Calculated properties

Within DFT-HSE06, Ba2LaO6Ta (P21/c) (+2.4% biaxial strain parallel to (010)) is found to have a lattice parameter a of 6.282 angstrom, a lattice parameter b of 5.963 angstrom, a unit-cell edge length c of 10.77 angstrom, a calculated density of 6.946 g/cm^3, an average distance from each atom to its closest neighbor of 2.188 angstrom and a shortest La–neighbor distance in the first coordination shell of 2.381 angstrom.
Nb2S7SeSn2 (P3m1) was studied in DFT-r2SCAN (remark: doubtful: it includes the strain energy of another functional's geometry), where its enthalpy of formation equals -0.79 eV/atom.
CdHg2S2Se (Cmc21) (at a pressure of 1.5 GPa) was studied in B3LYP, where its theoretical electronic band gap equals 1.16 eV.
C40 TiSi2 (P6222) (+2% biaxial strain in the (10-10) plane, other dimensions held) was studied in HISS, where its electronic density of states near the Fermi level (within about 0.2 eV) equals 0.294 states/eV per atom, its energy relative to the unstrained structure equals 15.05 meV per atom and its mean biaxial stress (tension positive) equals 8.458 GPa.
Within PET-OMat-S (machine-learned potential), Au2GaY4Zn (R-3m) is found to have a shear modulus (VRH average) of 27.19 GPa, an E_VRH of 72.28 GPa, an elastic constant C11 of 113.6 GPa, an elastic constant C12 of 52.99 GPa, an elastic constant C13 of 47.55 GPa and an elastic constant C33 of 112.1 GPa.
In6Nb3Rh4Sc3 (Amm2) was studied in DFT-r2SCAN, where its atomic volume equals 19.0 A^3/atom.
infinite-layer CuO2Sr (P4/mmm) was studied in WC, where its electronic density of states near the Fermi level (within about 0.2 eV) equals 0.180 states/eV per atom and its mean Fermi speed equals 6.696 10⁵ m/s.
Within HSE06+D3, C26H10F2N4S2 (P-1) (at 4 GPa) is found to have a theoretical smallest valence-to-conduction band gap at the same k-point of 0.967 eV.
Within DFT-r2SCAN, L12 CoPt3 (+1% biaxial strain parallel to (110)) (remark: doubtful: the cells may be in different spin or electronic states, so their differences needn't come from the stated change) is found to have a mean biaxial stress (tension positive) of 5.292 GPa.
Within PET-MAD-S 1.6 (machine-learned potential), Cd5S2Te4Zn (P3m1) is found to have an atomic volume of 30.6 A^3/atom.
C17H22B10 (P-1) was studied in HSE06+D3, where its theoretical electronic band gap equals 2.76 eV.
Ni3O7Zn (R-3) was studied in PET-MAD-S 1.6 (machine-learned potential), where its atomic volume equals 10.0 A^3/atom.